Compound  Symmetry  System  Functional  Remark  Result
gaseous SiMe(CF3)⁺  -  doublet, cation of: methyl(trifluoromethyl)silicon  ωB97X-D3(BJ)  -  length of the shortest bond between central Si and ligand C 1.825 Å; maximum centre-to-ligand Si–C distance 1.974 Å; C–Si–C valence angle 114 degrees
gaseous CuCl(OH2)  -  name: aquachlorocopper  r²SCAN-D4//ωB97X-D3(BJ)  not checked against measurements; the double hybrid and the other functionals disagree  IP_vert 8.83 eV; adiabatic ionisation potential (AIP) 8.73 eV
gaseous SiF3(NH3)  -  name: amminetrifluorosilicon  ωB97X-D3(BJ)  -  length of the shortest bond between central Si and ligand F 1.614 Å; maximum centre-to-ligand Si–F distance 1.619 Å; interatomic distance d(Si-N) 2.202 Å; smallest angle subtended at silicon by two bonded fluorine atoms 101 degrees; max. bond angle F-Si-F 107 degrees; F-Si-N bond angle (min.) 84 degrees
Al2SiO5 (amorphous)  -  reaction Si-O + NH3 → Si-NH2 + H-O of one molecule with one Si-O bond, at a single typical bond 1.57 Å long, where the attacked silicon has 4 Si–O bonds and the leaving oxygen has 1 O–Si and 1 O–Al bonds 162° apart  transition-state theory on r²SCAN+rVV10  not checked against measurements; a learned potential made the glass; other bonds change too; includes the molecule's move from another atom, where it may react more easily; the attacked bond doesn't fully break; no tunnelling or back reaction  decadic logarithm of the kinetic prefactor in s⁻¹ with the zero-point vibrational term at 25 °C 14.2; decadic logarithm of the kinetic prefactor in s⁻¹ with the zero-point vibrational term at 400 °C 13.4; decadic logarithm of the kinetic prefactor in s⁻¹ with the zero-point vibrational term at 900 °C 13.1
amorphous In-Ga-Zn oxide (In:Ga:Zn = 4:2:3)  -  Zn atom (bonded to 4 O; 3.91 Å from the defect) at interstitial H (charge -1; as H on metal; nearest metals In at 1.9 Å, In at 2.1 Å, In at 3.0 Å, Zn at 3.3 Å and Ga at 3.6 Å)  HSE06 on r²SCAN geometries  such values missed their lab check; a learned potential made the glass; usually not the lowest form at this charge  ⁶⁷Zn C_Q 33.1 MHz
MgAl2O4 spinel  Fd-3m  interstitial N  DD-RSH-CAM  -  nearest-neighbour N–O distance, charge state +3 1.19 Å; nearest-neighbour N–O distance, charge state +1 1.21 Å; nearest-neighbour N–O distance, charge state 0 1.32 Å; nearest-neighbour N–O distance, charge state -1 1.46 Å; nearest-neighbour N–Al distance, charge state -3 1.76 Å
HfNi3  R-3m  -  r2SCAN meta-GGA  -  unit-cell parameter a referred to hexagonal axes 5.233 Å; hexagonal lattice constant c 19.090 Å
adsorbed NH3 on a bare monoclinic ZrO2 (-111) surface  -  adsorbed without dissociation, 0.75/nm²  RPA@PBEsol//r²SCAN+rVV10  not checked against measurements  ΔE_ads (negative means binding) -1.23 eV
gaseous NiHF  -  name: fluorohydridonickel  ωB97X-D3(BJ)  -  interatomic distance d(Ni-H) 1.522 Å; interatomic distance d(Ni-F) 1.755 Å; ∠F–Ni–H 154 degrees
the Si adatom on Si/Ti-terminated C49 TiSi2(001)  -  ideal cut  PBEsol + transition-state theory with r²SCAN vibrations  the same calculation in r2SCAN missed its lab check on pure metals' adatoms; this ideal face wouldn't be stable in equilibrium  log10 of the defect diffusion coefficient in cm²/s at 300 °C perpendicular to [100] -14.8
SiO2 on a 4H-SiC(11-20) substrate  -  C atom (bonded to 4 Si at 1.87 to 1.88 Å; 0.8 Å into the 4H-SiC from the interface) in a stack  HSE06 ΔSCF  atoms' shifts narrowly missed their lab check; one small model of the interface  C 1s binding energy shift relative to the average inside the 4H-SiC 0.11 eV
Si  -  vacancy–In defect pair (v_Si–In_Si), charge -1, spin 1, about D3d symmetry, nucleus: Si with 4 Si at 2.36 to 2.38 Å, 3.94 Å from the atom with the most spin, mean of 6 alike  HSE06 hybrid DFT  the isotropic part lacks core polarization  smallest-magnitude principal value of the ²⁹Si hyperfine tensor -4.14 MHz; intermediate-magnitude principal value of the ²⁹Si hyperfine tensor -4.25 MHz; largest-magnitude principal value of the ²⁹Si hyperfine tensor -6.96 MHz
low-density amorphous InGaZnO4 (5.53 g/cm³)  -  O atom (neighbours Ga at 1.89 Å (which has 4 O), Zn at 1.89 Å (3 O), Zn at 2.08 Å (4 O), In at 2.28 Å (5 O); 2.64 Å from the defect) at an O vacancy holding one H (charge +1; as H on metal; the missing O was bonded to 2 In and 1 Zn; nearest metals In at 2.1 Å, In at 2.1 Å, Zn at 2.7 Å, Zn at 3.6 Å and Zn at 3.6 Å)  r2SCAN meta-GGA  not checked against measurements; a learned potential made the glass; without the cell's charged background, about 0.2 eV higher per unit of positive charge; with the core hole its sign may differ  initial-state contribution to the O 1s binding energy shift from the average over O atoms in the defect-free film 0.72 eV; O 1s binding energy shift in the initial-state approximation, relative to the same atom without the defect 0.64 eV
perovskite cell of 8 SrTiO3 units with co-substitution of 1 Ti by Ta and 1 O by N  -  lowest-energy configuration found, zero stress, space group P1, pseudocubic axes with a ≤ b ≤ c  PBEsol on r²SCAN+rVV10 geometries  not checked against measurements  average a-axis dynamical effective charge of tantalum 7.48 e; mean Ta BEC along b 7.45 e; mean Ta Born charge Z* parallel to the c axis 9.07 e; average a-axis dynamical effective charge of oxygen -3.26 e; mean O BEC along b -3.25 e; mean O Born charge Z* parallel to the c axis -3.06 e
AlNi  Pm-3m, No. 221  B_i diffusion  r²SCAN + harmonic transition-state theory  not checked against measurements; one hop wasn't confirmed by a DFT saddle, so a barrier may be higher; a lower path may have been missed; most of the impurity would be trapped at vacancies, so a measured diffusivity would be lower  log10 diffusivity (m²/s, T = 100 °C) -10.3; log10 diffusivity (m²/s, T = 400 °C) -8.9; log10 diffusivity (m²/s, T = 800 °C) -8.3; diffusion activation energy Q (from the slope of the Arrhenius plot at 400 °C) 0.23 eV; common logarithm of the diffusion frequency factor D₀ in m²/s at 400 °C -7.2
Al(iPr-amd)(CH3)2 adsorbed on Al-terminated θ-CuAl2(001)  -  iPr-amd: N,N'-diisopropylacetamidinate  rev-vdW-DF2  -  ΔZPE_ads 0.01 eV; net QTAIM charge on the adsorbate -1.71 e; adsorption-induced work function change at a coverage of one adsorbate per 1.83 nm² -0.37 eV; ω_max of the adsorbate (harmonic) 3061 cm⁻¹
amorphous WO3 with 4.1 OH per nm² (a model of tungsten's native oxide)  -  MoO2Cl2 adsorbed on a full inhibitor layer of (dimethylamino)trimethylsilane (bound by SiMe3(NMe2) + H* → SiC3H9* + C2H7N; 2.7 per nm²), less one molecule per cell,, 1.46 nm² cell  transition-state theory on HSE06-D3(BJ)//r²SCAN+rVV10  not checked against measurements; one patch of a glass that a learned potential made; with estimated vibrations  Arrhenius parameter E_a of molecular desorption at 400 °C 0.87 eV; log10(k_des/s⁻¹) for molecular desorption at 250 °C 9.6; log10(k_des/s⁻¹) for molecular desorption at 400 °C 11.5; log10(k_des/s⁻¹) for molecular desorption at 550 °C 12.7
α-PbO2-type TiO2 with 2 Sc for Ti and 2 Ta for Ti in 8 formula units  -  lowest arrangement found, stress-free, space group P-1  r²SCAN+rVV10  not checked against measurements; the α-PbO2-type cell's phonons weren't tested  smallest lattice constant 4.659 Å; median cell edge length 4.999 Å; longest cell parameter 5.584 Å; volume per formula unit 32.51 Å^3; maximum displacement from an ideal lattice site 0.21 Å
cubic diamond (C)  -  substitutional Ce (Ce_C), neutral, defect concentration 1 × 10²⁰ cm⁻³  HSE06 (partly with r²SCAN force constants) + T-matrix and Boltzmann transport  the same calculation in r2SCAN missed its lab check; from a small supercell, whose images affect the defect strongly  average defect scattering rate of 4 THz phonons from the force-constant difference alone 2.5 ns⁻¹; average defect scattering rate of 6 THz phonons from the force-constant difference alone 19 ns⁻¹; average defect scattering rate of 8 THz phonons from the force-constant difference alone 140 ns⁻¹; average defect scattering rate of 12 THz phonons from the force-constant difference alone 300 ns⁻¹; average defect scattering rate of 16 THz phonons from the force-constant difference alone 170 ns⁻¹; average defect scattering rate of 24 THz phonons from the force-constant difference alone 140 ns⁻¹
α-quartz SiO2(0001) with 9.7 geminal silanols per nm², then modified (added HF: 0.7 per nm²)  -  recoil ejection of F from the surface, momentum imparted along the outward normal to F lying 2.44 Å below the uppermost atom and held to the surface by 1 F-Si bond, 1.44 nm² surface cell at 0 K  RPBE on r²SCAN geometries  not checked against measurements  rigid dissociation energy for loss of neutral F (no atoms relaxed) 6.67 eV
adsorbate-free TiN(100)  -  recoil ejection of N from the surface, kick 25° from the outward normal at a random open azimuth to the N atom, which has 5 N-Ti bonds to the surface and is outermost, 0.71 nm² cell at 0 K  r2SCAN meta-GGA  not checked against measurements  rigid dissociation energy for loss of neutral N (no atoms relaxed) 8.37 eV
ZrHfO4  Pc, No. 7  O–O defect pair (O_i–O_i), polar orthorhombic phase, Hf and Zr in alternate (001) planes, charge +1, spin 1/2, about C1 symmetry, nucleus: Hf with 8 O at 2.05 to 2.36 Å, 2.19 Å from the atom with the most spin  r²SCAN on HSE06 geometries  this charge is never the stable one  N↑ − N↓ in the atom's Voronoi cell -0.008 electrons
the (211) twin boundary in monoclinic HfO2  -  -  r2SCAN meta-GGA  may depend on the cell's size  site-to-nucleus distance of the largest interstitial site 2.12 Å
Ti(0001) with 0.8 Cl per nm² on its terrace  -  etch step *Ti + *Cl → TiCl(g) (the Ti is an adatom, and takes Cl from the terrace), 1.19 nm² cell  RPBE//r²SCAN+rVV10  not checked against measurements; its electronic state is in doubt; r2SCAN+rVV10's magnetism here may be an artefact; the open-shell product is less sure; the saddle may be that of another motion  overall activation energy with desorption included, taken as the largest climb from any state to a later one 3.98 eV
TaAs  I4_1md, No. 109  suspended 0.62 nm diameter [100]-oriented nanowire, 6-atom Ta3As3 repeat unit  r2SCAN meta-GGA  this method missed its lab check on elements' work functions  work function 4.21 eV
dissociation of cyclo[CH(CH3)CH2CH2CH2CH2]* into cyclo[C(CH3)CH2CH2CH2CH2]* and H* on the Si-terminated PtSi(011) surface (axes b < a < c)  -  -  RPBE//rev-vdW-DF2  not checked against measurements  ΔE_r (each adsorbed species calculated separately) -0.69 eV
Sc + Ti system (two neutral atoms in free space)  -  lowest electronic state found, head-on collision, vs. center-of-mass energy  scalar-relativistic r²SCAN  not checked against measurements  distance of closest approach at 1000 eV 0.4857 Å; distance of closest approach at 3000 eV 0.3246 Å
GaN(0001) with 0.75 ML NH2 and 0.25 ML NH3 together capping every top Ga atom  -  surface N atom (bonded to 3 H and Ga; donating 3 H bonds to N; level with the surface's top heavy atom; one of 3 alike)  HSE06 ΔSCF on r²SCAN+rVV10 geometries  its lab check passed, but had no case like this; the slab has an unscreened polarization field  N 1s photoelectron peak position on a vacuum-referenced binding-energy scale calibrated with one experimental line 403.85 eV
CH3N on Al/Ir-terminated IrAl(110)  -  -  rev-vdW-DF2  -  shortest N-Al distance (adsorbate N, surface Al) 1.85 Å; shortest N-Ir distance (adsorbate N, surface Ir) 2.12 Å; d(C–H) in the adsorbate 1.10 Å; d(C–N) in the adsorbate 1.46 Å
H2SO4-assisted hydrolysis of the Si–N bond in the silicon nitride cluster model Si(NHSiH3)2F-NHSiH3 in aqueous solution  -  associative reaction path, 1 M etchant as a preformed complex, 3 added explicit waters  B3LYP-D4/C-PCM  this method missed its lab check; ωB97M-V's Si-N barriers are far below those from measured etch rates  free energy difference at 25 °C between the two points that fix the ωB97M-V barrier (upper minus lower) 55.5 kJ/mol
CaF2  Fm-3m, No. 225  fluorite structure, uniaxial tension along [110], all other stress components relaxed  RPBE  the same calculation in r2SCAN missed its lab check; in r2SCAN an instability sets in before the peak  ideal tensile strength (first maximum of the true stress) 7.30 GPa
gas-phase reaction Al(CH3CH(CH3)O)(CH3)2 → Al(CH3CHO)(CH3)2 + CH3  -  -  r²SCAN+rVV10//PBE0-D3(BJ)  not checked against measurements  reaction enthalpy Δ_rH at T = 298 K 320.5 kJ/mol